Calculated properties

[r2SCAN] amorphous oxide of In and Ga in the atomic ratio 1:2, Ga atom (bonded to 5 O; 3.78 Å from the defect) at an O vacancy holding two H (charge +2; as one H on metal and a hydroxyl; the missing O was bonded to 4 Ga; nearest metals Ga at 1.8 Å, Ga at 2.0 Å, Ga at 2.2 Å, Ga at 2.2 Å and Ga at 3.3 Å) (remark: such values missed their lab check; a learned potential made the glass): quadrupole interaction constant C_Q of the ⁷¹Ga nucleus = -13.2 MHz, ηQ = 0.71
[ωB97X-D3(BJ)] gaseous PtMe2(cod)⁺, doublet, cation of: (1,5-cyclooctadiene)dimethylplatinum: minimum Pt–C distance between central atom and ligand = 2.040 angstrom, longest Pt(center)–C(ligand) distance = 2.296 angstrom, θ(C–Pt–C) = 97 degrees, C-Pt-cod angle = 131 degrees